[the filling of voids (a learned potential's choice of filling)] HfMn4Si3 (hafnium manganese silicide) (space group Cmcm), element: N: inserted N per f.u. = 1